Compound & Symmetry & Case & Method & Volume per atom [Å³/atom] \\
\hline
Sr$_{4}$CdHgAs$_{4}$ & No. 8 & (001) in-plane biaxial strain of +1% & LDA & 27.3 \\